Computed values

Within PBEsol, tetragonal HfO2:La,Nb (P42/nmc, 12.5% La and 12.5% Nb relative to all cations) (stress-free, one quasi-random Hf24La4Nb4O64 cell) (remark: not checked against measurements) is found to have a shortest edge of the pseudocubic cell of 5.129 Å, a middle edge of the pseudocubic cell of 5.140 Å and a longest edge of the pseudocubic cell of 5.201 Å.
Within r²SCAN+rVV10 on rescaled PBEsol geometries, the (2 2 -1) surface of NiAl (nickel monoaluminide) in Pm-3m (unreconstructed, vicinal to (110), lowest-energy edge termination in PBEsol at midway chemical potentials, whose least coordinated atom is Al with 7 neighbours, with 0.5 more Al atoms per period than the crystal and its terraces would have) (remark: not checked against measurements) is found to have a work function of 4.5 eV.
Within PBEsol on r²SCAN geometries, an extra Ga atom in amorphous Si4O5N2 (charge +2, Fermi level at mid-gap, mean over cells' lowest sites) (remark: not checked against measurements; a learned potential made the glass; charge or spin leaves the guest in some cells) is found to have a solution energy (against bulk Ga) of 2.99 eV and a solution energy (against a free Ga atom) of -0.07 eV.
the decomposition of adsorbed Al(CH3CH(CH2)CH3)(Me-amd) to adsorbed Al(Me-amd) and adsorbed CH3CH(CH2)CH3 on the Al/Co-terminated (110) surface of CoAl (Me-amd: N,N'-dimethylacetamidinate) was studied in harmonic transition-state theory on r²SCAN+rVV10//rev-vdW-DF2 (remark: the same calculation in rev-vdW-DF2 missed its lab check on barriers; the slab's lower magnetic state isn't used), where its log10 of the forward rate constant in s⁻¹ (200 °C) equals 12.8, its log10 of the forward rate constant in s⁻¹ (300 °C) equals 13.0, its log10 of the forward rate constant in s⁻¹ (400 °C) equals 13.1 and its log10 of the backward rate constant in s⁻¹ (300 °C, per site at unit coverages) equals 8.2.
Within ωB97M-V//ωB97X-D3(BJ), the GaF(OH) + F⁺ dissociation channel of isolated GaF2(OH)⁺ (remark: not checked against measurements) is found to have a dissociation energy at 0 K of 10.75 eV.
fcc Cu(100) under a thin melt-quenched SiO2 layer (layer of 38 atoms per nm², mean of 2 samples, 102 Å² surface cell) was studied in r2SCAN (remark: not checked against measurements; a learned potential made the layer), where its fraction of reflected electrons that keep their in-plane wavevector equals 0.45 and its fraction of electrons reflected into another band equals 0.00.
Sc-substituted AlN in the zinc blende structure, with a Sc cation site fraction of 20.8% (stress-free, one quasi-random Al38Sc10N48 cell) was studied in r²SCAN+rVV10, where its volume per cation site equals 22.31 Å³.
Within ωB97M-V//ωB97X-D3(BJ), the gas-phase dissociative ionization e⁻ + FeH(CO)3 → FeH(CO)2⁺ + CO + 2 e⁻ (remark: not checked against measurements; far from the other functionals; a ground state's spin is unsure; a structure keeps a stray imaginary mode) is found to have a thermochemical threshold energy at 0 K of 8.63 eV.
Au incorporated on the Si sublattice in beta-trisilicon tetranitride (net spin 0 μB at charge -1 and 1 μB at charge -2, in a metastable form at charge -1) was studied in DD-r²SCAN (remark: a lower electronic state was found; such barriers missed their lab check, and real ones can be far lower), where its Marcus capture barrier (hole capture at charge -2) equals 1.21 eV.
Within HSE06 on r²SCAN geometries, an In atom (neighbours O at 2.09, 2.13, 2.18, 2.25 and 2.32 Å; nearest metal Zn at 3.34 Å; 2.73 Å from the defect) at an O vacancy (charge +2; the missing O was bonded to 4 In and 1 Zn; nearest metals Zn at 2.2 Å, In at 2.5 Å, In at 2.6 Å, In at 2.7 Å and In at 2.8 Å) in amorphous indium-zinc oxide (5:1 In:Zn) (remark: such values missed their lab check, which had only other elements; a learned potential made the glass; the sign means little, as η is near 1) is found to have a quadrupole coupling C_Q of ¹¹⁵In of -152 MHz and a field-gradient asymmetry η of 0.98.
An H atom (of a hydroxyl; nearest O at 0.969 and 2.36 Å; its O has Zn at 1.99 Å (which has 4 O), Zn at 2.03 Å (5 O)) at interstitial H (charge -1; as a hydroxyl; nearest metals Zn at 2.4 Å, Zn at 2.4 Å, Ga at 3.1 Å, In at 3.4 Å and Ga at 3.4 Å) in amorphous mixed oxide of indium, gallium and zinc in the atomic proportions 1:1:4 was studied in LAK on r²SCAN geometries (remark: such values missed their lab check, which had only other elements; a learned potential made the glass; metals trap two of the electrons, and in HSE06 such forms are almost never as stable as charge +1), where its quadrupole coupling C_Q of ²H equals 0.294 MHz and its field-gradient asymmetry η equals 0.07.
the ionizing collision of an electron with a free CrO2(OH)2 molecule producing CrO(OH)2 + O⁺ + 2e was studied in PBE0-D3(BJ)//ωB97X-D3(BJ) (remark: not checked against measurements; the double hybrid and the other functionals disagree), where its thermochemical threshold energy at 0 K equals 17.83 eV.